r2SCAN+rVV10 run on vacuum-separated HfO₂ (211) slab containing 5 cation planes and constructed from the antipolar orthorhombic structure (space group Pbca), orientation referred to a 10.0 Å × 5.2 Å × 5.0 Å cell, in-plane strain εxx = εyy = -1.5%, uncovered faces (remark: not checked against measurements) finished: in-plane stress along the cell's 7.14 Å edge (of the equally strained bulk crystal, positive if tensile) = -7.12 GPa, in-plane stress perpendicular to the cell's 7.14 Å edge (of the equally strained bulk crystal, positive if tensile) = -7.29 GPa, in-plane shear stress magnitude along the cell's 7.14 Å edge (of the equally strained bulk crystal) = 0.63 GPa, surface stress along the cell's 7.14 Å edge (positive if tensile) = 4.49 N/m, surface stress perpendicular to the cell's 7.14 Å edge (positive if tensile) = 4.45 N/m, magnitude of the shear surface stress along the cell's 7.14 Å edge = 0.27 N/m